DFT results

compound  space group  case  functional  phononic part of the thermal conductivity [W/m·K]  k_L (no isotope scattering) [W/m·K]  lattice thermal conductivity at a crystallite size of 100 nm [W/m·K]  thermal diffusivity due to phonons [mm²/s]  volumetric specific heat at constant volume [MJ/(m³ K)]  heat-capacity-weighted anharmonic linewidth-to-frequency ratio in percent
Cr2TeO6  P42/mnm  at 600 K  r2SCAN+U  18  18  11  5.1  3.58  1.3